Computed values

| Formula | Symmetry | System | Theory | Remark | Calculated minimum direct band gap [eV] | observed |
|---|---|---|---|---|---|---|
| In$_3$ScTe$_6$ | R3, no. 146 | - | M08-SO | - | 2.031 | - |
| ZnRbP | P4/nmm, no. 129 | - | Hartree-Fock | - | 6.600 | - |
| TiGa$_3$AlO$_8$ | Cm, no. 8 | at 15 GPa | optB88-vdW | - | 2.815 | - |
| BaNaAs | P$\bar{6}$m2, no. 187 | - | DFT (PBEsol) | doubtful: the gap is so narrow that the bands may be crossed or inverted | 0.028 | - |
| In$_2$SrP$_2$ | R$\bar{3}$m, no. 166 | - | DFT (PBEsol) | - | 0.225 | - |
| AuAg$_2$Na$_3$F$_6$ | C2/m, no. 12 | +1.6% (001) biaxial strain | DFT (r2SCAN) | - | 2.457 | - |
| kesterite-type CZTSe | - | at 1.5 GPa | GW (G0W0 from r²SCAN) | - | 0.295 | Cu2ZnSnSe4 (I-4) at ambient pressure: band gap 1.04 eV |
| Ge$_4$SF$_6$ | R3, no. 146 | at 4.5 GPa | DFT (LDA) | - | 2.669 | - |
| Ag$_2$BeGeS$_4$ | I$\bar{4}$, no. 82 | strained +1.12% in shear between [110] and [001] | r²SCAN0+SOC | - | 3.624 | - |
| GaIn$_2$Sc$_2$N$_5$ | R$\bar{3}$m, no. 166 | - | DFT (PBEsol) | - | 1.746 | - |
| AlGa$_5$P$_6$ | P31m, no. 157 | at the lattice parameters of Ga$_5$AlAs$_6$ | HSEsol | - | 1.758 | - |
| Na$_2$Rb$_2$SeTe | P4mm, no. 99 | at the lattice parameters of K$_2$Na$_2$SeTe | LAK | - | 2.824 | - |
| TiZrSr$_2$O$_6$ | C2/m, no. 12 | +1.6% (001) biaxial strain | hybrid DFT (HSE06) | - | 4.113 | - |
| Zn2CdTe3 | Cmc21 | - | SOGGA11-X | - | 3.511 | - |
| Mg$_5$HgS$_4$Te$_2$ | R3, no. 146 | - | hybrid DFT (HSE06) | - | 2.233 | - |
| Ga$_4$PAs$_2$Sb | R3m, no. 160 | - | hybrid DFT (HSE06) | - | 0.448 | - |